* H<sub>3</sub>PO<sub>4</sub>-mediated hydrolysis of the Si-O bond in the Si(CH<sub>2</sub>NH<sub>2</sub>)(OH)<sub>2</sub>-OSiH<sub>3</sub> cluster (low-k film or silane monolayer model) in aqueous solution, 1 M etchant, 3 more waters treated explicitly, associative channel: ωB97M-V/SMD//B3LYP-D4 (remark: this method missed its lab check) ΔG<sub>RC</sub> relative to isolated reactants (T = 25 °C) -31.1 kJ/mol, Gibbs free energy of the first transition state (Si-O bond formation) relative to the separated reactants at 25 °C 4.3 kJ/mol, Gibbs energy change from the separated reactants to the first intermediate (adduct) at 25 °C 3.4 kJ/mol, Gibbs free energy change from the isolated reactants to the second transition state (hydrogen transfer) at 25 °C 19.4 kJ/mol, G<sub>rel</sub> of intermediate 2 (adduct, 25 °C, reference: reactants at infinite separation) 15.3 kJ/mol, Gibbs free energy of TS3 (Si-O bond cleavage and H transfer) relative to the separated reactants at 25 °C 18.8 kJ/mol